DFT results

Within HSE06+SOC, free holes in RbCuC2 in P42/mmc is found to have a thermopower at room temperature for a doping level of 1e+18 cm⁻³ of 753 μV/K, a thermopower at room temperature for a doping level of 1e+19 cm⁻³ of 554 μV/K, a thermopower at room temperature for a doping level of 1e+20 cm⁻³ of 357 μV/K and a thermopower at room temperature for a doping level of 1e+21 cm⁻³ of 168 μV/K.

Mn2VO5 in C2/c was studied in r²SCAN+U and HSE06, where its ion-clamped dielectric constant equals 5.24, its lattice contribution to the static dielectric constant equals 9.73, its real part of the refractive index equals 2.29, its refractive index anisotropy (Δn) equals 0.232, its normal-incidence reflectance below the band gap equals 0.154 and its clamped-ion polarisability equals 13.8 Å³ per formula unit.

Within r²SCAN+SOC, YAgCr2O8 in I-4 (remark: The undoped crystal's own electrons and holes change the coefficient by 10 μV/K or more up to 10¹⁸ per cm³ at 900 K, and the second set's often at heavier doping and lower temperature too. Those values hang on the gap, and on giving electrons and holes the same relaxation time. r2SCAN usually makes a gap too narrow. HSE06 gives these bands a gap of 2.37 eV; The holes are so heavy that they may hop rather than move in bands, which the calculation assumes) is found to have an intrinsic Seebeck coefficient at 900 K of -609 μV/K.

Ca2NiMnO6 in P312 (temp. 600 K) was studied in r²SCAN+U, where its cubic anharmonicity of the forces at classical thermal amplitudes as a percentage of the harmonic term equals 20, its four-phonon share of heat-carrying phonon scattering in per cent equals 12 and its 100 × κC/(κP + κC) equals 7.

Within PBEsol+SOC, NiZnSb in F-43m is found to have an Eliashberg coupling constant λ of 0.31, a relative contribution of the three lowest phonon branches to λ of 46 %, a critical temperature for superconductivity of 0.00 K, a Tc^aniso of 0.00 K, a renormalized Sommerfeld coefficient γ0(1 + λep) of 3.4 mJ/(K² mol of formula units) and a total density of states at EF (spin up + spin down) of 0.37 per eV per atom.

MnGeN2 in Pna21 (at 300 K) was studied in DFT-r2SCAN, where its single-grain lattice thermal conductivity κl (a axis, 100 nm grain) equals 14 W/mK, its grain-interior phonon thermal conductivity parallel to b at 100 nm grain size equals 13 W/mK and its phonon thermal conductivity in the c direction inside one 100 nm grain equals 16 W/mK.

Ra2MgMoO6 in Fm-3m (at 600 K) was studied in DFT-r2SCAN, where its 50% quantile of the κL-weighted phonon frequency distribution for a 100 nm grain size equals 66 1/cm and its 90% quantile of the κL-weighted phonon frequency distribution for a 100 nm grain size equals 329 1/cm.

N-type carriers in SrPdP2O7 in Imma was studied in r²SCAN+SOC (remark: The undoped crystal's own electrons and holes change the coefficient by 10 μV/K or more up to 10¹⁸ per cm³ at 600 K and up to 10²⁰ at 900 K, and the second set's often at heavier doping and lower temperature too. Those values, of which some even have their sign reversed, hang on the gap, and on giving electrons and holes the same relaxation time. r2SCAN usually makes a gap too narrow. HSE06 gives these bands a gap of 2.55 eV; The electrons are so heavy that they may hop rather than move in bands, which the calculation assumes), where its thermopower at 600 K for a doping level of 1e+18 cm⁻³ equals -575 μV/K, its thermopower at 600 K for a doping level of 1e+19 cm⁻³ equals -542 μV/K, its thermopower at 600 K for a doping level of 1e+20 cm⁻³ equals -345 μV/K and its thermopower at 600 K for a doping level of 1e+21 cm⁻³ equals -145 μV/K.